Simulation summary

r²SCAN gives monoclinic Sc₅Cu₂Ga₅ (space group C2/m, monoclinic) a volume of 18 Å³/atom.
r2SCAN+rVV10 predicts that monoclinic Sn₆P₂TeSe₃ (space group C2/m, monoclinic) has a volume of 26 Å³/atom.